First-principles data

Formula; Symmetry; Case; Theory; Remark; Result; observed
SiGe; R3m, #160; +1% biaxial strain in the (0001) plane; Tersoff (force field); -; lowest optical phonon frequency at Γ (imaginary shown as negative) 170.1 cm-1; -
NiV2; Fm-3m, #225; at 3 GPa; MEAM (force field); -; average volume per atom 15.4 Å^3/atom; -
FeSbI; Pmn2_1, #31; -; GGA-PBEsol; -; "density ρ 7.954 g cm⁻³; mean nearest-neighbour (NN) spacing 2.516 angstrom; unit-cell edge length a 3.806 angstrom; b lattice parameter 5.409 angstrom; c lattice constant 6.176 angstrom; mean Sb-site bond distance (CN = 3) 2.505 angstrom"; -
bulk Janus 3R-MoSSe; -; +2% uniaxial strain along [11-20]; r²SCAN; doubtful; average electron effective mass 0.63 mₑ; -
tetragonal Mn2Sb; -; -1.6% biaxial strain in the (001) plane; GGA-PBE; -; "unit-cell edge length a 3.842 angstrom; c lattice constant 6.579 angstrom; density ρ 7.922 g cm⁻³; mean nearest-neighbour (NN) spacing 2.666 angstrom; minimum first-shell coordination distance d_min of Sb 2.722 angstrom; longest Sb bond length in the first coordination shell 2.785 angstrom"; "unstrained Mn2Sb (Cu2Sb type, P4/nmm): a = 4.086, c = 6.57 Å; unstrained Mn2Sb (P4/nmm): density 7 g/cm³"
TaPb2LaO6; C2/m, #12; +2.4% biaxial strain in the (001) plane; GGA-PBEsol; -; average electron effective mass 0.35 mₑ; -
Ge4SSe7; C2, #5; -; HSE06@PBE; -; computed minimum direct band gap 2.757 eV; -
Be5Pd; F-43m; +0.5% biaxial strain in the (110) plane; GGA-PBEsol; -; computed band gap E_g 0.00 eV; -